Q: What does CCSD(T)//ωB97X-D3(BJ) give for the gas-phase dissociation nBuSH → nBu + SH (parent molecule: 1-butanethiol) (remark: not checked against measurements)?
A: The BDE(0 K) is 3.12 eV.

Q: What does DFT (LDA) give for a stack of MoS2, WS2 and WS2 (bottom to top) in AbA BaB AcA stacking (sites lettered from the bottom, anions in capitals, strained to a common lattice) (remark: not checked against measurements; the LDA lacks long-range dispersion)?
A: The Eb per interface is 12.43 meV/Å².

Task: estimate the r2SCAN+rVV10 result for a Si atom (in Cl2Si; bonded to 2 Cl, and to 3 Ir of the surface) of reacted SiH2Cl2 (split into Cl2Si (on Ir) and 2 × H (on Ir)) on uncovered (111) face of iridium (θ = 0.98 nm⁻²) (remark: other products may be lower).
Answer: d_min(Si–Cl) 2.04 Å, maximum Si–Cl bond length 2.14 Å, smallest r(Si–Ir) to a substrate atom 2.29 Å, longest Si–Ir bond length to the surface 2.91 Å and vertical offset Δz from the highest non-H atom of the pre-adsorption surface 1.9 Å

Task: estimate the r2SCAN+rVV10 result for the removal of one surface atom as TiBr4(g) on initially bare rutile TiO2(110), after replacing 5.2 O per nm² by 2 Br each (1.15 nm² cell) (remark: not checked against measurements; a rebuilt layer, which a real surface needn't reach; an upper bound; sensitive to the slab's thickness).
Answer: energy of removal at the most favourable site found, using surface ligands where any are needed 1.96 eV

Q: What does DFT (r2SCAN) give for Zr at the Σ3 (112)[1-10] symmetric tilt grain boundary of bcc Mo (solute at its minimum-energy site, area per solute 0.73 nm²)?
A: The distance between the zirconium solute and its closest molybdenum neighbor is 2.79 Å, the Bader partial charge of the Zr impurity atom is 1.23 e and the atomic volume of the Zr solute (Voronoi) is 17.1 Å3.

Task: estimate the ωB97M-V//ωB97X-D3(BJ) result for the ionizing electron–B(OH)2 collision producing B(OH) + OH⁺ + 2e in the gas phase (remark: not checked against measurements).
Answer: thermodynamic energy threshold E_thr at 0 K 17.04 eV

Task: estimate the HSE06 ΔSCF on r2SCAN geometries result for Sn replacing Hf next to an O vacancy defect in monoclinic hafnia (space group P21/c) (charge 0, on the O site with 3 Hf at 2.04 to 2.14 Å, atom: Hf with 6 O at 2.02 to 2.16 Å, 2.2 Å from the defect) (remark: such values missed their lab check, which had only other elements; the frozen core may make Hf's shifts 10 to 20% too large).
Answer: Hf 4f binding energy shift with respect to the pristine bulk 0.24 eV

Task: estimate the rev-vdW-DF2 result for Mo(NH3)(CO)2 adsorbed on the Mo/N-terminated (001) surface of β-Mo2N (remark: this method missed its lab check; the surface itself rearranges).
Answer: formation energy referenced to solid Mo and gas-phase CH4, H2O, NH3 and H2 1.13 eV

Task: estimate the DD-RSH-CAM result for H replacing N in YAl3N4 (space group Cm) (ordered alloy, 2a site coordinated by 2 Al and 2 Y at an average distance of 1.99 Å).
Answer: emission linewidth at 300 K for hole capture by the +1 charge state 0.66 eV

Q: What does hybrid DFT (HSE06) give for Dy-doped tetragonal (P42/nmc) HfO2 with Dy on 18.8% of cation sites and compensating vacancies on 4.69% of O sites (fully relaxed, single Hf26Dy6O61 SQS) (remark: the same calculation in r2SCAN+rVV10 missed its lab check; the tetragonal cell is distorted, and is tetragonal only on average; nearer to cubic than to tetragonal)?
A: The orientationally averaged static dielectric constant, clamped cell is 27.9, the smallest principal component of the clamped static dielectric tensor is 25.3, the intermediate principal static κ at fixed strain is 25.5 and the largest principal low-frequency dielectric constant, clamped (fixed strain) is 32.8.

Q: What does LC-ωPBE-D3(BJ)/SMD//B3LYP-D4 give for the aqueous cleavage of the Zn-O bond of Zn(OH)(H2O)2-OZn(OH)(H2O)2 (a cluster model of an oxide of In, Ga, Zn or Sn, such as IGZO or ITO) by HF2⁻ with NH4⁺ (3 extra explicit H2O, [preassociated etchant] = 1 M, via initial coordination of the entering group to the metal) (remark: this method missed its lab check; the change with temperature is unreliable; the metal has fewer neighbors than in many solids, so may react far more easily than its film; the metal may hold too few waters; ωB97M-V's barriers on metals are below measured ones; forms with a further bridge, which can be much lower, were left out)?
A: The base-10 logarithm of the per-bond Eyring rate in s⁻¹ at 80 °C and a pre-associated etchant concentration of 1 mol L⁻¹ is 7.3.

Task: estimate the PBE0-D3(BJ)//ωB97X-D3(BJ) result for the gas-phase dissociative ionization e⁻ + Hf(NMe2)2(OMe) → Hf(NMe2)(OMe)⁺ + NMe2 + 2 e⁻ (remark: not checked against measurements).
Answer: thermodynamic energy threshold E_thr at 0 K 9.49 eV